DFT results

tantalum(IV) carbide, (001)-oriented film, thickness of about 9 Å, with substitution of the outermost Ta by Nb
functional: PBEsol
E_vac − E_F: 3.59 eV

WGeSi (C2/m), (100) surface, 12.4 Å film
functional: revPBE
E_vac − E_F: 4.34 eV